Calculated properties

ordered Ba0.5Ca0.5ZnSn (Cm) was studied in r2SCAN (remark: doubtful: it includes the strain energy of another functional's geometry), where its ΔH_mix relative to CaZnSn (P63mc) and BaZnSn (P63mc) equals 13.71 meV/atom.